{"formula": "orthorhombic ScTaCo2Sb2", "sg": "Pmn21", "xc": "r2SCAN", "electrons per atom (filled shells, Sb 5s)": 1.5, "band centre from the valence band top (filled shells, Sb 5s) [eV]": -10.20, "electrons per atom (filled shells, Sb 5p)": 3.7, "band centre from the valence band top (filled shells, Sb 5p) [eV]": -3.66}
{"formula": "hexagonal MnFe6P4", "sg": "P-6m2", "xc": "r2SCAN", "electrons per atom (filled shells, Mn 3d)": 5.6, "band centre from the Fermi level (filled shells, Mn 3d) [eV]": -3.45, "electrons per atom (filled shells, Fe 3d)": 6.9, "band centre from the Fermi level (filled shells, Fe 3d) [eV]": -2.75, "electrons per atom (filled shells, P 3p)": 3.8, "band centre from the Fermi level (filled shells, P 3p) [eV]": -5.71}
{"formula": "orthorhombic PbZnO2", "sg": "Pmn21", "xc": "r2SCAN+rVV10", "electrons per atom (filled shells, O 2p)": 5.1, "band centre from the valence band top (filled shells, O 2p) [eV]": -2.65}
{"formula": "orthorhombic KMgGaF6", "sg": "Imma", "xc": "r2SCAN", "electrons per atom (filled shells, K 3p)": 6.0, "band centre from the valence band top (filled shells, K 3p) [eV]": -10.31, "electrons per atom (filled shells, Ga 4s)": 0.4, "band centre from the valence band top (filled shells, Ga 4s) [eV]": -5.36, "electrons per atom (filled shells, Ga 4p)": 0.6, "band centre from the valence band top (filled shells, Ga 4p) [eV]": -3.23}